Simulation summary

With rev-vdW-DF2, we obtain for Cu(dmap)2 adsorbed on Al-terminated θ-CuAl2(001) precovered with 5.5 C2H5 per nm² (1.83 nm² cell, dmap: 1-dimethylamino-2-propoxide) (remark: the surface itself rearranges; the layer rearranges into a higher form than its reference, and a lower one may exist; an adsorbed state may be short-lived; it may split as it lands) a Cu-N bond length within the adsorbate of 2.10 Å.